Simulation summary

## alpha-PbO [P4/nmm], -0.5% biaxial strain in the (001) plane
HSE06@PBE results
calculated VBM–CBM gap: 1.92 eV
observed: unstrained PbO (α-PbO litharge, tetragonal, P4/nmm): band gap = 1.92 eV

## Co4Nb2TaTi [Amm2], uniaxially strained by -1.6% along [001]
GGA-PBEsol results
calculated VBM–CBM gap: 0.00 eV

## ordered MnSe0.5Te0.5, freestanding sheet
optB88-vdW results
remark: not the ground state
calculated VBM–CBM gap: 0.00 eV

## TaHf2GeO8 [Pmm2], pressure: 6 GPa
MS2 results
calculated VBM–CBM gap: 0.00 eV